DFT results

[rev-vdW-DF2] Cl dopant at the coincidence-site-lattice interface between Mo(110) and two stacked graphene sheets, area per solute 1.12 nm², commensurate at 16:22 surface cells, twist angle of 6.2°, in-plane strains of -0.1% and -2.6% in the graphene (remark: the same calculation in r2SCAN missed its lab check; an idealized interface, with no sites tried inside the graphene; a lower, rearranged form isn't counted): Rice-Wang change in the work of separation per solute atom (negative if embrittling) (solute on the graphene fracture surface) = 0.54 eV